Simulation summary

At the r2SCAN and HSE06 level, double perovskite Sr2GdSbO6 shows a static dielectric constant of 17. As measured, Sr2GdSbO6 (tetragonal) has a static permittivity of 10.9 (at 1 MHz).
At the r2SCAN+rVV10 level, Hf2Se3S [Pmn2_1] (600 K) shows a median free path (heat carriers) of 26 nm, a median speed (heat carriers) of 2.5 km/s and a median lifetime (heat carriers) of 12 ps.
According to r2SCAN meta-GGA, K2Cu2GeS4 [P2/c] (remark: without LO-TO splitting) has a highest zone-center phonon of 394 cm⁻¹.
At the r2SCAN with spin–orbit coupling level, BaCa2PdO5 [Immm] (remark: The undoped crystal's own electrons and holes change the coefficient by 10 μV/K or more up to 10²⁰ per cm³ at 300 K, up to 10²¹ at 600 K and up to 10²¹ at 900 K, and the second set's often at heavier doping and lower temperature too. Those values, of which some even have their sign reversed, hang on the overlap, and on giving electrons and holes the same relaxation time. r2SCAN can close a real gap. HSE06 gives these bands a gap of 1.29 eV) shows a undoped Seebeck coefficient (300 K) of -92 μV/K, a undoped Seebeck coefficient (600 K) of -136 μV/K and a undoped Seebeck coefficient (900 K) of -134 μV/K.